formula; system; method; average Bader charge of Ga [e]; average Bader charge of Zr [e]; average Bader charge of O [e]
ZrO₂ (polar orthorhombic Pca2₁) doped with Ga on 6.25% of the cation sublattice and charge-balanced by vacancies on 1.56% of O sites; clamped to the polar phase's (001) plane at +1% biaxial strain, in its own lowest orientation, one quasi-random Zr30Ga2O63 cell; r2SCAN+rVV10; 2.00; 2.69; -1.34